Computed values

| compound | system | functional | remark | result |
|---|---|---|---|---|
| a-Si3N4 with 4.3 F/nm² and 4.3 NH/nm² | reaction HfCl4 → HfCl3* + Cl* (opening one of the surface's Si-N bonds), 1.16 nm² cell, gas at 10 Pa | transition-state theory on rev-vdW-DF2//r2SCAN+rVV10 | this method missed its lab check on sticking probabilities; its edge-sharing tetrahedra may be unusually reactive; one patch of a glass that a learned potential made; the product can fall back, so it assumes a further step that takes 1 s; the saddle covers only part of the step; the slab has a lower form; with estimated vibrations | log₁₀ of the net reaction rate per surface site (s⁻¹) at 150 °C, side reactions ignored -10.7; log₁₀ of the net reaction rate per surface site (s⁻¹) at 250 °C, side reactions ignored -11.3; log₁₀ of the net reaction rate per surface site (s⁻¹) at 350 °C, side reactions ignored -11.7; log₁₀ of the net reaction rate per surface site (s⁻¹) at 450 °C, side reactions ignored -12.0 |
| adsorbed SiCl3OCH(CH2N(CH3)2)(CH3) on the Ni/Si-terminated (111) surface of NiSi | - | rev-vdW-DF2 | - | ZPE change on adsorption 0.06 eV; net charge of the adsorbed species by Bader analysis -0.05 e; adsorption-induced work function shift Δφ for a surface area of 1.54 nm² per adsorbate -0.74 eV; wavenumber of the stiffest harmonic adsorbate mode 3049 1/cm |
| monoclinic ZrO2(-111) hydroxylated to 4.5 bridged OH groups/nm² | surface O atom (bonded to 2 H and Zr; donating an H bond to S; 0.4 Å above the adsorbate-free surface's top heavy atom) beside reacted PhSH (split into C6H5S (on Zr) and H (on O)), coverage 0.75 per nm² | HSE06 ΔSCF on r2SCAN+rVV10 geometries | its lab check passed, but had no case like this; other products may be lower | BE(O 1s) relative to E_vac of the surface prior to adsorption (single-line experimental calibration) 537.91 eV; EB(O 1s) − EB(substrate O 1s) 3.28 eV |
| ZrSi2/Cl/ZrSi2 stack ((001)-oriented C49 leads, 7.3 Cl atoms/nm²) | listed from the bottom up, close-packed rows parallel | r2SCAN + Landauer transport | this method missed its lab check on sharp joins of pure metals; an idealized interface; may not be converged; a lower structure may exist | area-normalized resistance 15.8 fΩ m²; average reflection probability R 85.4 %; conductance per area from the Landauer formula 0.05413 ×10¹⁵ S/m² |
| gas-phase EI fragmentation of (InF3)2 giving [InF3]⁺ + InF3 + 2e⁻ | - | B2GP-PLYP-D3(BJ)//ωB97X-D3(BJ) | not checked against measurements | thermochemical threshold at 0 K 15.30 eV |
| a 3-atom Pt cluster on Ru(0001), with a quarter layer of O in hcp hollows (2×2) | lowest form found, unreacted with the surface | r2SCAN+rVV10 | this method missed its lab check; the program warned about an electronic state; the slab's magnetism may be an artefact | island binding energy per atom with respect to well-separated adatoms (> 0 if bound) 0.33 eV; formation energy per metal atom (reference: bulk metal) 0.89 eV; average binding energy per atom of the supported cluster, free-atom reference (positive = bound) 5.22 eV |
| aqueous conversion of [Ge(C2H5O2)(OH)3] (tetrahedral, singlet, ligand bound by 1 alcohol O, protonated at alcohol O) to [Ge(C2H4O2)(OH)2] (tetrahedral, singlet, ligand bound by 2 alcohol O) | balanced by liquid water; ligand, in any protonation state: ethylene glycol | ωB97M-V/SMD//B3LYP-D4 with no outer waters | not checked against measurements | standard free energy change ΔG° at 25 °C 8.8 kJ mol⁻¹ |
| gas-phase reaction e + ReI4 → ReI3 + I⁺ + 2e | - | CCSD(T)//ωB97X-D3(BJ) | not checked against measurements; includes a large, rough spin-orbit shift | thermochemical threshold at 0 K 12.31 eV |
| gaseous In(iPr)2 | name: diisopropylindium | binary-encounter-Bethe (BEB) theory on Hartree-Fock orbitals with an ωB97M-V threshold | not checked against measurements | electron-impact ionisation rate coefficient for Maxwellian electrons at kT = 2 eV 1.3e-15 m³/s; electron-impact ionisation rate coefficient for Maxwellian electrons at kT = 3 eV 6.9e-15 m³/s; electron-impact ionisation rate coefficient for Maxwellian electrons at kT = 5 eV 3.4e-14 m³/s; electron-impact ionisation rate coefficient for Maxwellian electrons at kT = 10 eV 1.6e-13 m³/s |
| one N atom replacing one O atom in amorphous In-Ga-Zn oxide (In:Ga:Zn atomic ratio 1:1:4) | at an O site originally bonded to Ga at 1.85 Å, Ga at 1.85 Å, Zn at 1.92 Å | HSE06 hybrid DFT | a learned potential made the glass; not checked against measurements, and a related check on crystals missed; a single hole may be bound too weakly; one site in one model | effective electron–electron correlation energy U 0.19 eV |
| bilayer of α-In2Se3-type Ga2S3 (fourfold side up) on α-In2Se3-type Ga2S3 (fourfold side down) sliding from AbBcA BaCcB to AbBcA CbAaC stacking | sites lettered from the bottom, anions in capitals | rev-vdW-DF2 | not checked against measurements; sensitive to the choice of valence shells | line energy of a shear domain wall in the Frenkel-Kontorova model 0.690 eV/nm; tensile domain wall energy (Frenkel-Kontorova model) 1.267 eV/nm; width of a tensile stacking boundary according to the Frenkel-Kontorova model 7.07 nm |
| gas-phase dissociative electron attachment e⁻ + HfCl2(OMe) → HfCl(OMe) + Cl⁻ | - | B2GP-PLYP-D3(BJ)//ωB97X-D3(BJ) | not checked against measurements; the spin-orbit correction may lower a closed shell slightly too much | thermochemical threshold at 0 K 1.59 eV |